{"formula": "GaZnNi", "sg": "P4_2/mmc", "xc": "HSE06", "remark": "without LO-TO splitting", "highest zone-center phonon [cm-1]": 274}